{"formula": "TiCo2PdSi4", "sg": "No. 6", "xc": "SevenNet-0 (machine-learned potential)", "V/N [Å^3/atom]": 13.4}
{"formula": "Hg4SSe2Te", "sg": "No. 160", "xc": "vdW-DF-C09", "remark": "doubtful: it includes the strain energy of another functional's geometry", "ΔE_f [eV/atom]": -0.20}
{"formula": "Sc4GeTe3", "sg": "No. 65", "case": "ordered, space group Cmmm", "xc": "PBEsol", "V/N [Å^3/atom]": 23.6}
{"formula": "Ba2HfNbSe6", "sg": "No. 123", "xc": "MACE-MPA-0 (machine-learned potential)", "ΔE_f [eV/atom]": -1.37}